Computed values

[r2SCAN + one-dimensional multiphonon theory with HSE06 coupling] cassiterite (O₂Sn), Cr on the Sn site (Cr_Sn), spin magnetic moments of 2 and 3 μB in charge states 0 and -1, respectively (remark: other routes probably dominate; such values missed their lab check badly, and real capture can be far faster): direct multiphonon capture cross-section at 300 K (electron capture at charge 0) = 2.2e-19 cm², direct multiphonon capture cross-section at 300 K (hole capture at charge -1) = 9.7e-15 cm²
[HSE06 + one-dimensional multiphonon theory] zincblende AsGa, native As interstitial (Asᵢ), total magnetization (μB): 0 for q = +1, 1 for q = 0, metastable minimum for q = +1 (remark: such values missed their lab check badly, and real capture can be far faster): direct multiphonon capture cross-section at 300 K (hole capture at charge 0) = 9.6e-18 cm², direct multiphonon capture cross-section at 150 K (hole capture at charge 0) = 3.7e-18 cm², direct multiphonon capture cross-section at 450 K (hole capture at charge 0) = 1.3e-17 cm², direct multiphonon capture coefficient at 300 K (hole capture at charge 0) = 1.5e-10 cm³/s, activation energy of the capture cross-section near 300 K (hole capture at charge 0) = 0.03 eV
[r2SCAN + one-dimensional multiphonon theory with HSE06 coupling] wurtzite AlN (P63mc), Ca on Al's site next to a vacancy of Al, net spin 1 μB at charge -1 and 2 μB at charge -2, in a metastable form at charge -2 (remark: the spin is unsure; a lower electronic state was found; the pair isn't bound at some charges; from an extrapolated curve; such values missed their lab check badly, and real capture can be far faster): direct multiphonon capture cross-section at 300 K (electron capture at charge -1) = 3.2e-16 cm²
[HISS + one-dimensional multiphonon theory with HSE06 coupling] beta-Ga₂O₃, complex formed by S on the O site and an O vacancy (S_O–V_O), 3-fold Ga-coordinated O site (mean distance 1.91 Å) and 3-fold Ga-coordinated O site (mean distance 1.91 Å), total magnetic moment 1 μB for q = +1 and 0 μB for q = 0, metastable configuration for q = 0 (remark: one charge is never the lowest (negative U); one vibration describes it poorly; the host also self-traps holes; such values missed their lab check badly, and real capture can be far faster): direct multiphonon capture cross-section at 300 K (hole capture at charge 0) = 6.3e-22 cm²